At the HSE level, YZrCo2 in P4/mmm shows a density of states within about 0.4 eV of the Fermi level of 0.446 states/eV per atom, a spin polarisation near the Fermi level of 22.21 % and a largest spin moment on one atom of 1.613 μB.

According to r²SCAN, the neutral V_Mn defect (8-fold site) in Mn₃Al₄ in I4/mmm, #139 (35-atom simulation cell) (remark: doubtful) has a density of states within about 0.4 eV of the Fermi level of 0.557 states/eV per atom, a spin polarisation near the Fermi level of 31.52 %, a net spin moment of the cell of 1.111 μB and a largest spin moment on one atom of 2.618 μB.

At the r²SCAN level, Bi₂TeSeS in C2/m, #12 shows a mean electron effective mass of 0.14 m_e.

At the HSE level, La₂Ir₆Zn in P3̄m1, #164 shows a density of states within about 0.4 eV of the Fermi level of 0.433 states/eV per atom.

According to GGA-PBEsol, the neutral Ga_Ag defect in Ag₂Ga₃Al₆ in R3̄m, #166 (supercell size: 44 atoms, reference: pure elements) has a formation energy of 0.3 eV.

According to r²SCAN, the Au_Zn defect in Y₂Pd₄ZnSi₃ in P4̄m2, #115 (substitution level 1/4) has a lattice constant a of 4.162 Å, a lattice constant c of 10.07 Å, a mean distance from the doped site to its 4 nearest neighbours of 2.625 Å and a change in volume per atom of 0.759 %.

At the LDA level, the Al_Mo defect (site 4 of 4) in Mo₄Se₃Te₅ in Pm, #6 (x_Al = 25%) shows a calculated gap between filled and empty levels of 0.000 eV.

At the HSE level, PuPt₂Si₂ in P4/nmm, #129 (remark: not the ground state) shows a calculated band gap of 0.0 eV.

According to GGA-PBEsol, SrPt₂In₂(010) in C2/m, #12 (film thickness 8.8 Å) has a density of states within about 0.2 eV of the Fermi level of 0.533 states/eV per atom.

At the r2SCAN+D3(BJ) level, P substituting for Te (site 1 of 3) in TiPt2Se3Te3 in P3m1 (1 in 12) shows a lattice constant a of 3.840 Å, a lattice constant c of 16.43 Å, a mean distance from the doped site to its 3 nearest neighbours of 2.388 Å and a change in volume per atom of -1.286 %.

At the r²SCAN level, Co₅GeSi₄(110) in P4/m, #83 (film thickness 18.1 Å) shows a mean distance to the nearest neighbour of 2.292 Å, a distance between the film's outermost nuclei of 17.68 Å and a shortest distance between two atoms of 2.245 Å.

According to GGA-PBEsol, Cr₂Mn₃Al(110) in P4/mmm, #123 (film thickness 7.9 Å) (remark: doubtful) has a net magnetic moment of 0.3 μB/atom.

At the GGA-PBEsol level, Mg₄RhAu₂Ag(112̄0) in R3̄m, #166 (film thickness 9.1 Å) (remark: doubtful) shows a density of states within about 0.2 eV of the Fermi level of 0.461 states/eV per atom.

According to TPSS, the neutral V_Ti defect (11-fold site) in Ti₆ZnTe₂ in P6̄2m, #189 (supercell size: 27 atoms, reference: pure elements) (remark: doubtful: it includes the strain energy of another functional's geometry) has a formation energy of 1.5 eV.

At the r²SCAN level, CuPtSb in Cmce, #64 shows a formation energy of -0.2 eV/atom.

According to LDA, MgHgSe₂(010) in Cm, #8 (film thickness 4.3 Å) has an ionization energy of 6.1 eV.